Computed values

According to PBEsol+SOC, Li3UO4 (I4/mmm) has a net magnetization of 0.10 μB/atom. At the r2SCAN+SOC level, EuZn2GaSi (I4mm) shows a net magnetization of 1.36 μB/atom.